We ran PBEsol+DMFT on La₂Pd₂PBiO₂ [P4mm] and found that its largest screened d-shell local moment in the paramagnetic phase is 0.024 μ_B, its maximum short-time (τ = 0) d-shell moment is 0.760 μ_B and its m*/m_band is 1.018.

We ran PBEsol+DMFT on ZrTi₂CuN [P4/mmm] and found that its largest screened d-shell local moment in the paramagnetic phase is 0.229 μ_B, its maximum short-time (τ = 0) d-shell moment is 1.601 μ_B and its m*/m_band is 1.254.

We ran PBEsol+DMFT on SrCo₂Al₉ [P6/mmm] and found that its largest screened d-shell local moment in the paramagnetic phase is 0.037 μ_B, its maximum short-time (τ = 0) d-shell moment is 1.285 μ_B and its m*/m_band is 1.062.

When FeTeSe [Pmn2₁] is calculated with PBEsol+DMFT, the largest screened d-shell local moment in the paramagnetic phase is 0.076 μ_B and the maximum short-time (τ = 0) d-shell moment is 1.550 μ_B.

When RhP (rhodium monophosphide) [Pnma] is calculated with PBEsol+DMFT, the largest screened d-shell local moment in the paramagnetic phase is 0.056 μ_B, the maximum short-time (τ = 0) d-shell moment is 1.196 μ_B and the m*/m_band is 1.072.

When Cs2RuClBr5 [I4mm] is calculated with PBEsol+DMFT, the largest screened d-shell local moment in the paramagnetic phase is 1.737 μ_B and the maximum short-time (τ = 0) d-shell moment is 2.131 μ_B.

When Ca₂AgCuS₄ [C2/m] is calculated with PBEsol+DMFT, the largest screened d-shell local moment in the paramagnetic phase is 0.019 μ_B, the maximum short-time (τ = 0) d-shell moment is 0.556 μ_B and the m*/m_band is 1.007.

We ran PBEsol+DMFT on Mn2Co2HfZrSi4 [C222] and found that its largest screened d-shell local moment in the paramagnetic phase is 0.514 μ_B, its maximum short-time (τ = 0) d-shell moment is 1.900 μ_B and its m*/m_band is 1.386.

When γ-dinickel orthosilicate ((110) in-plane biaxial strain of +1.6%) is calculated with PBEsol+DMFT, the largest screened d-shell local moment in the paramagnetic phase is 1.884 μ_B and the maximum short-time (τ = 0) d-shell moment is 1.914 μ_B.

When HfRhP [F-43m] is calculated with PBEsol+DMFT, the largest screened d-shell local moment in the paramagnetic phase is 0.025 μ_B and the maximum short-time (τ = 0) d-shell moment is 1.187 μ_B.

When HfCo2Ga [Fm-3m] (-2% uniaxial strain along [111]) is calculated with PBEsol+DMFT, the largest screened d-shell local moment in the paramagnetic phase is 0.396 μ_B, the maximum short-time (τ = 0) d-shell moment is 1.430 μ_B and the m*/m_band is 1.779.

We ran PBEsol+DMFT on CoAg₇ [Fmmm] and found that its largest screened d-shell local moment in the paramagnetic phase is 1.895 μ_B and its maximum short-time (τ = 0) d-shell moment is 1.966 μ_B.